First-principles data

Ti2Se3 (R-3m) by DFT-LDA -> enthalpy of formation -1.13 eV/atom
tetradymite (Bi2Te2S) (R-3m) by optB88-vdW (remark: doubtful: it includes the strain energy of another functional's geometry) -> enthalpy of formation -0.36 eV/atom
WCo2Ge3 (P-4m2) by HSE (remark: doubtful: it includes the strain energy of another functional's geometry) -> enthalpy of formation 0.05 eV/atom
ZrFeGa5 (P4/mmm) by revTPSS (remark: doubtful: it includes the strain energy of another functional's geometry) -> enthalpy of formation -0.45 eV/atom